Formula & Case & Functional & Mo 3d5/2 XPS peak position on a Fermi-referenced binding-energy scale calibrated with one measured line [eV] & Mo 3d5/2 BE shift from the substrate signal [eV] & Mo 3d5/2 XPS shift due to initial-state effects, measured from the substrate's own peak [eV] & Mo 3d5/2 final-state shift vs. the substrate line [eV] \\
\hline
Mo(110), with half a layer of O in threefold hollows (2×1) & surface Mo atom (bonded to O and 10 Mo, and to O of the adsorbate; 1.1 Å below the adsorbate-free surface's top heavy atom) beside intact adsorbed acetic acid, coverage 0.89 per nm² & r2SCAN ΔSCF on r2SCAN+rVV10 geometries & 228.19 & 0.30 & 0.44 & -0.14 \\